Computed values

Formula  Theory  Remark  Minimum adatom–Al distance in the ground-state adsorption geometry [Å]  Vertical adatom height in the most favourable adsorption site, referenced to the clean surface's outermost atom [Å]  Hirshfeld spin moment (absolute value) of the adsorbed atom at its global-minimum adsorption site [μB]
single molybdenum adatom on Al(111) whose surface layer is a quarter Bi  r2SCAN+rVV10  a lower site may have been missed; the adatom is metastable, as it's lower once it enters or rearranges the surface; the adatom is partly embedded, or the surface buckles under it; the added element's arrangement is assumed  2.48  0.60  0.73